Simulation summary

Compound  Space group  System  Method  a_iso(¹⁴N) [MHz]  Axial part b of the ¹⁴N hyperfine interaction (A∥ = a_iso + 2b) [MHz]  C_Q(¹⁴N) [MHz]  Voronoi atomic spin population ρ [electrons]
wurtzite AlN  P63mc  Y on Al's site next to a vacancy of Al, charge -2, spin 1/2, about Cs symmetry, nucleus: N with 3 Al at 1.80 to 1.82 Å, 3.44 Å from the atom with the most spin, mean of 2 alike  PBEsol on HSE06 geometries  1.59  1.65  -0.49  0.035